DFT results

At the r²SCAN+rVV10 level, an O atom (bonded to C and Hf, and to Si of the surface) of intact adsorbed Hf(OMe)4 on amorphous SiO2 bearing 4.1 fluorine atoms per square nanometer (adsorbed at an areal density of 0.69/nm²) (remark: one small patch, and a learned potential made the glass; the surface is metastable, as it has a lower form; at best metastable, as a reacted form is lower) shows a bonded O–C distance of 1.44 Å, a bonded O–Hf distance of 2.21 Å, a d(O–Si_surf) of 1.74 Å and a perpendicular height above the outermost heavy atom of the adsorbate-free substrate of 0.5 Å. At the r²SCAN+rVV10 level, an O atom (in CHO2; bonded to C, and to Hf of the surface; one of 2 alike) of reacted HCOOH (split into CHO2 (on Hf) and H (on O)) on amorphous HfO2 bearing 6.7 fluorine atoms per square nanometer (adsorbed at an areal density of 0.84/nm²) (remark: one small patch, and a learned potential made the glass; the surface is metastable, as it has a lower form; other products may be lower) shows a bonded O–C distance of 1.25 Å, a d(O–Hf_surf) of 2.63 Å and a perpendicular height above the outermost heavy atom of the adsorbate-free substrate of -2.1 Å.